Simulation summary

[LAK] rock-salt niobium carbide, Ta substituting for Nb, on 1 of 16 sublattice sites (remark: doubtful: it includes the strain energy of another functional's geometry): substitutional energy = -0.3 eV
[GGA-PBEsol] HfZrN (Pmn21), O substituting for N, 1 in 8: substitutional energy = -1.4 eV